Simulation summary

## TaNbWMo (space group P4mm)
OFR2 results
density of states within about 0.2 eV of the Fermi level: 0.628 states/eV per atom
mean Fermi velocity: 6.960 10⁵ m/s